Simulation summary

compound, space group, system, functional, longest distance from Pd to its first shell of neighbours [Å]
Pd3Se4, C2/m, -1% uniaxial strain along [100], r²SCAN, 2.932